{"compound": "LuSc3Mn4Si4", "space_group": "Pm", "method": "DFT (PBE)", "formation energy per atom [eV atom⁻¹]": -0.6}
{"compound": "Ti4Pt3NiSi8", "space_group": "Pm", "method": "PET-OMat-S (machine-learned potential)", "formation energy per atom [eV atom⁻¹]": -0.5}
{"compound": "wurtzite-derived magnesium germanium nitride", "method": "PET-OMat-S (machine-learned potential)", "formation energy per atom [eV atom⁻¹]": -0.6}
{"compound": "BaSnTe2", "space_group": "R-3m", "method": "WC", "formation energy per atom [eV atom⁻¹]": -1.0}
{"compound": "PbHgTe2", "space_group": "P3m1", "method": "SevenNet-l3i5 (machine-learned potential)", "formation energy per atom [eV atom⁻¹]": -0.2}
{"compound": "FeCo2Ni", "space_group": "P4/mmm", "method": "PET-OMat-S (machine-learned potential)", "formation energy per atom [eV atom⁻¹]": 0.0}
{"compound": "SnHfS2Se2", "space_group": "P2/m", "method": "DFT-LDA", "remark": "doubtful: it includes the strain energy of another functional's geometry", "formation energy per atom [eV atom⁻¹]": -0.9}
{"compound": "Ge2BiSbTe5", "space_group": "Cm", "method": "PET-OMat-S (machine-learned potential)", "formation energy per atom [eV atom⁻¹]": -0.1}
{"compound": "Sn3S2Se", "space_group": "P-3m1", "method": "DFT (PBEsol)", "formation energy per atom [eV atom⁻¹]": -0.5}
{"compound": "columbite-type tin dioxide", "method": "MACE-MPA-0 (machine-learned potential)", "formation energy per atom [eV atom⁻¹]": -1.8, "experimental value": "SnO2 (rutile, P42/mnm): formation enthalpy = -138.8 kcal/mol"}
{"compound": "CaMg2Pb", "space_group": "P4/mmm", "method": "r2SCAN meta-GGA", "formation energy per atom [eV atom⁻¹]": -0.1}
{"compound": "GaNbS2Se2", "space_group": "Pm", "method": "DFT (PBEsol)", "remark": "doubtful: it includes the strain energy of another functional's geometry", "formation energy per atom [eV atom⁻¹]": -0.6}